According to LAK with a full core hole on r2SCAN geometries, the O atom (of those within 4 Å) whose 1s level changes most at an O vacancy (charge +2) in amorphous form of InGaZnO4 (remark: such values missed their lab check; a learned potential made the glass; some sites include a lasting rearrangement of the glass) has an O K-edge XAS onset energy averaged over the 3 sites coordinated by 3 In (at a cross section of 0.25 Mb, broadened by 1 eV, aligned to the experimental ZnO peak) of 531.08 eV, a mean O K-edge onset energy of the 7 sites coordinated by 1 In and 2 Ga (at a cross section of 0.25 Mb, 1 eV broadening, aligned to the experimental ZnO peak) of 532.15 eV and a mean O K-edge absorption onset over the 8 sites bonded to 1 In, 1 Ga and 1 Zn (cross-section threshold 0.25 Mb, 1 eV broadening, calibrated to the measured ZnO peak) of 531.59 eV.